clean Ru(0001) surface, reaction HfCp2Cl2 → C10H9Cl2Hf* + H* (by C-H scission; HfCp2Cl2 = dichlorobis(cyclopentadienyl)hafnium) at a full inhibitor layer of (dimethylamino)trimethylsilane (bound by SiMe3(NMe2) → SiC5H14N* + ½ H2; 1.9 per nm²), 1.57 nm² cell
functional: optB88-vdW//r2SCAN+rVV10
remark: not checked against measurements; the inhibitors move aside, over an unknown barrier
reaction energy before product desorption, relative to the separated reactants: -0.83 eV

reaction Mo(EtCp)2* + O* → Mo(EtCp)* + cyclo[C(CH2CH3)(O)CHCHCHCH]* on Mo(110)
functional: RPBE//rev-vdW-DF2
remark: this method puts whole depositions too far uphill
Δ$_{r}$E for separately adsorbed species: 1.75 eV

methylated amorphous SiO$_{2}$ with 2.8 Si-CH$_{3}$/nm² and 1.4 OH/nm² (model of SiOCH), reaction [C3H8Si]H* + RuO4 → [C3H8Si]ORuO2(OH)* at a full inhibitor layer of (dimethylamino)trimethylsilane (bound by SiMe3(NMe2) + H* → SiC3H9* + C2H7N; 0.7 per nm²), 1.45 nm² cell
functional: ωB97M-V//r2SCAN+rVV10
remark: not checked against measurements; one patch of a glass that a learned potential made; the slab may have a lower form
reaction energy before product desorption, relative to the separated reactants: -2.06 eV

AlH(CH$_{3}$)Br* → AlHBr* + CH$_{3}$* on Al/Sc-terminated Al$_{3}$Sc(111)
functional: RPBE//rev-vdW-DF2
remark: this method puts whole depositions too far uphill
Δ$_{r}$E for separately adsorbed species: 0.17 eV

scission of surface-bound CCHCHCHCHCO into surface-bound CHCHCHCHC and CO on Rh(111)
functional: rev-vdW-DF2
remark: not checked against measurements
Δ$_{r}$E for separately adsorbed species: -0.70 eV

cleavage of POF$_{3}$* into PF$_{3}$* and O* on Ir(111) with 2.9 PF$_{3}$ per nm² preadsorbed, 1.03 nm² cell
functional: RPBE//rev-vdW-DF2
remark: not checked against measurements
Δ$_{r}$E for separately adsorbed species: -0.81 eV

a-Ta$_{2}$O$_{5}$ slab with 4.7 surface OH per nm², reaction O-H* + MoO2Cl2 → O-MoO2Cl* + HCl at a full inhibitor layer of acetic acid (bound by AcOH + OH* → C2H3O2* + H2O; 3.9 per nm²), less one molecule per cell,, 1.27 nm² cell
functional: r2SCAN+rVV10
remark: not checked against measurements; one patch of a glass that a learned potential made; other bonds change too; the slab has a lower form
reaction energy before product desorption, relative to the separated reactants: -1.07 eV
reaction energy from the separated reactants to the separated products: -0.68 eV

Cl-terminated Si(001)-(2×1) with rebonded SB steps, reaction SiH2(g) + Cl* → SiH2Cl* (insertion in a surface bond) at a surface Si atom that is rebonded to a step, 4.73 nm² cell
functional: rev-vdW-DF2//r2SCAN+rVV10
remark: not checked against measurements; a structure isn't fully relaxed; other bonds change too; the product isn't quite the equation's
energy change on going from the separated reactants to the product: -1.14 eV

elementary step SiH$_{3}$N(CH$_{3}$)$_{2}$* + * → SiH$_{2}$N(CH$_{3}$)$_{2}$* + H* on W(110)
functional: RPBE//rev-vdW-DF2
remark: not checked against measurements
Δ$_{r}$E for separately adsorbed species: -0.28 eV

a-HfO$_{2}$ slab with 6.7 surface OH per nm², reaction AsH3 → AsH2* + H* (with the H going to the surface's O), 1.19 nm² cell
functional: r2SCAN+rVV10
remark: not checked against measurements; one patch of a glass that a learned potential made; other bonds change too
reaction energy before product desorption, relative to the separated reactants: 0.07 eV

clean Cu(111) surface, reaction Ru(EtCp)2 → C14H17Ru* + H* (by C-H scission; Ru(EtCp)2 = bis(ethylcyclopentadienyl)ruthenium) at a full inhibitor layer of 1,3-dimethylimidazol-2-ylidene (bound by IMe → C5H7N2* + ½ H2; 3.4 per nm²), 1.48 nm² cell
functional: rev-vdW-DF2//r2SCAN+rVV10
remark: not checked against measurements; the inhibitors move aside, over an unknown barrier
reaction energy before product desorption, relative to the separated reactants: 1.63 eV

amorphous WO$_{3}$ with 4.1 OH/nm² (model of the native oxide on W), reaction O-H* + MoCp2H2 → O-MoH(C5H5)2* + H2 (MoCp2H2 = bis(cyclopentadienyl)dihydridomolybdenum), 1.46 nm² cell
functional: r2SCAN+rVV10
remark: not checked against measurements; one patch of a glass that a learned potential made
reaction energy from the separated reactants to the separated products: -1.11 eV